Simulation summary

At the DFT (r2SCAN) level, Ti4RuSi3 in I4/mcm shows a D_calc of 5.33 g cm⁻³, a cohesive energy of 5.74 eV/atom and a N(EF) of 0.27 per eV per atom.